{"formula": "alpha-CTa2", "sg": "#164", "case": "(11-20) slab, 6.2 Å film", "xc": "PET-OMAD-S (machine-learned potential)", "surface energy per unit area [J m-2]": 3.64}
{"formula": "Al5InP6", "sg": "Cm", "case": "(010) surface, 5.9 Å film", "xc": "DFT (PBE)", "remark": "doubtful: it includes the strain energy of another functional's geometry", "surface energy per unit area [J m-2]": 0.92}
{"formula": "Al1 As5 Ga2 In2", "sg": "#44", "case": "(100) slab, 6.2 Å film", "xc": "DFT (PBEsol)", "surface energy per unit area [J m-2]": 0.68}
{"formula": "Ag1 Br1 Cl1 Na1", "sg": "#160", "case": "(11-20) slab, 4.1 Å film", "xc": "DFT-LDA", "remark": "doubtful: it includes the strain energy of another functional's geometry", "surface energy per unit area [J m-2]": 0.35}
{"formula": "anti-Ruddlesden–Popper Ca4Bi2O", "case": "(100) slab, 9.4 Å film", "xc": "r2SCAN meta-GGA", "surface energy per unit area [J m-2]": 0.89}
{"formula": "B19 TiPt", "sg": "Pmma", "case": "(001) surface, 4.8 Å film", "xc": "DFT (PBE)", "remark": "doubtful: it includes the strain energy of another functional's geometry", "surface energy per unit area [J m-2]": 1.87}
{"formula": "Mo1 Ni1", "sg": "#129", "case": "(100) slab, 11.0 Å film", "xc": "DFT (PBEsol)", "remark": "doubtful: it includes the strain energy of another functional's geometry", "surface energy per unit area [J m-2]": 2.67}
{"formula": "Mg1 O2 Zn1", "sg": "#156", "case": "(11-20) slab, 6.5 Å film", "xc": "DFT (PBEsol)", "surface energy per unit area [J m-2]": 1.23}
{"formula": "Hf1 Si2 Ti1", "sg": "#31", "case": "(100) slab, 7.4 Å film", "xc": "PW91", "remark": "doubtful: it includes the strain energy of another functional's geometry", "surface energy per unit area [J m-2]": 1.85}
{"formula": "N4 Ti7 Zr1", "sg": "#38", "case": "(010) slab, 10.5 Å film", "xc": "PET-OMAD-S (machine-learned potential)", "surface energy per unit area [J m-2]": 2.20}
{"formula": "B2 N1 P1", "sg": "#156", "case": "(11-20) slab, 5.8 Å film", "xc": "optB88-vdW", "remark": "doubtful: it includes the strain energy of another functional's geometry", "surface energy per unit area [J m-2]": -0.24}
{"formula": "Mg1 S1 Se1 Zn1", "sg": "#160", "case": "(11-20) slab, 8.0 Å film", "xc": "r2SCAN meta-GGA", "remark": "doubtful: it includes the strain energy of another functional's geometry", "surface energy per unit area [J m-2]": 0.50}